We ran r2SCAN+rVV10 with HSE06 band edges on the Ba₃P₂O₈(0001)/Ba₃As₂O₈(0001) interface and found that its valence offset (film less substrate) is 0.224 eV and its conduction offset (film less substrate) is 1.01 eV. We ran r2SCAN+rVV10 with HSE06 band edges on the CuBr(110)/ZnAl₂O₄(110) interface and found that its valence offset (film less substrate) is 2.91 eV and its conduction offset (film less substrate) is -0.945 eV. We ran r2SCAN+rVV10 on NaCl(100) on an As₂Te₃(100) substrate and found that its work of separation is 0.167 J/m², its shortest distance across is 3.16 Å and its interface dipole is -0.0353 eV. When the NaBr(100)/PrOI(001) interface is calculated with r2SCAN+rVV10 with HSE06 band edges (remark: 4f levels left out), the valence offset (film less substrate) is -0.0369 eV and the conduction offset (film less substrate) is 0.980 eV. We ran r2SCAN+rVV10 on V₂Se₉(110) on a SnF₄(001) substrate and found that its work of separation is 0.435 J/m², its shortest distance across is 1.78 Å and its interface dipole is -2.36 eV. We ran r2SCAN+rVV10 on tetragonal In₃ClF₂ (space group P4/nmm) and found that its bulk modulus is 19 GPa. When Sc₂C(0001) on a V₃Ge(111) substrate is calculated with r2SCAN+rVV10, the work of separation is 2.90 J/m², the shortest distance across is 2.74 Å and the contact potential is 0.0247 eV. When R-3c AlF3(0001) on R-3c Al2O3(0001), fit 2 is calculated with r2SCAN+rVV10 with HSE06 band edges, the valence offset (film less substrate) is -4.72 eV and the conduction offset (film less substrate) is -2.17 eV. We ran r2SCAN+rVV10 on Sb(0001) on a HgF₂(111) substrate, fit 3 and found that its shortest distance across is 2.01 Å and its interface dipole is -1.55 eV. When TeO₃(0001) on a rhombohedral Ga₂O₃(0001) substrate is calculated with r2SCAN+rVV10, the work of separation is 2.77 J/m², the shortest distance across is 1.84 Å and the interface dipole is -0.254 eV. We ran r2SCAN+rVV10 on SnSe₂(0001) on a hexagonal MoTe₂(0001) substrate and found that its work of separation is 0.266 J/m², its shortest distance across is 3.59 Å and its interface dipole is 0.653 eV. We ran r2SCAN+rVV10 on Ir(001) on HfO2(101) (tetragonal zirconia structure) and found that its spacing is 1.38 Å. When YBiHf2O8 (space group P1) is calculated with DD-r2SCANH with spin-orbit coupling, the calculated band gap is 3.7 eV. When LiCl(100) on a BaMg₂Bi₂(0001) substrate is calculated with r2SCAN+rVV10, the work of separation is 0.303 J/m², the shortest distance across is 2.65 Å and the interface dipole is -0.548 eV. When the (111) facet of tetragonal LaErIr₂ (space group P4/mmm) is calculated with GGA-PBEsol, the surface energy is 1.4 J/m2. We ran r2SCAN+rVV10 on Ar(100) on a NdOBr(001) substrate and found that its work of separation is 0.0987 J/m², its shortest distance across is 3.91 Å and its interface dipole is -0.0626 eV.